With r2SCAN+rVV10, we obtain for zinc-blende AlP in F-43m a calculated band gap of 1.87 eV. Experimentally, it has a band gap of 2.5 eV (300 K).
With HSE06, on the structure from r2SCAN+U, of the electrons alone, at long wavelengths, we obtain for V<sub>3</sub>MoO<sub>6</sub> in R3 a birefringence of 0.087 and a refractive index of 2.580.
With r²SCAN, we obtain for Rb<sub>2</sub>VF<sub>5</sub> in P4/mmm a net moment of 0.00 μB per atom.
With HSE, we obtain for SrCaTi<sub>2</sub>O<sub>6</sub> in Pmc2<sub>1</sub> a calculated least direct gap of 3.96 eV, a calculated band gap with spin-orbit coupling of 3.92 eV, a density of 4.60 g/cm³ and an energy above competing phases of 12 meV/atom.
Calculations on SrMg5O6 in C2/m (temperature: 300) with HSE yield a lattice thermal conductivity in its best direction at 300 K by the Boltzmann equation in HSE06 of 4.15 W/(m K), a mean lattice thermal conductivity with one isotope of each element at 300 K by the Boltzmann equation in HSE06 of 3.41 W/(m K), a share of the heat-carrying phonons' scattering that is by four-phonon collisions at 300 K by the Boltzmann equation in HSE06 of 14.8 %, a free path beyond which half of the heat is carried at 300 K by the Boltzmann equation in HSE06 of 12.6 nm, a lattice thermal conductivity along a at 300 K by the Boltzmann equation in HSE06 of 3.46 W/(m K) and a lattice thermal conductivity along b at 300 K by the Boltzmann equation in HSE06 of 2.59 W/(m K).
Calculations on Ba<sub>2</sub>ScAs<sub>2</sub> in Ibam with r²SCAN yield a largest atomic moment of 0.29 μB, a magnetisation of 0.00 T, a size of the spin polarisation at Fermi level of 0.00 % and a lead of parallel spins over the best other order of -9 meV per magnetic atom.
Calculations on Ag<sub>2</sub>SnSeS<sub>2</sub> in Cmc2<sub>1</sub> with r2SCAN+rVV10 (remark: without LO-TO splitting) yield a top optical phonon of 364 cm⁻¹.
Calculations on β-V<sub>2</sub>O<sub>5</sub> (element: O, site: O4) with BSE on r2SCAN yield a depth of the O K edge's first peak under the conduction band by the Bethe-Salpeter equation of 1.2 eV and a linear dichroism of the O K edge of 8.13 Mb.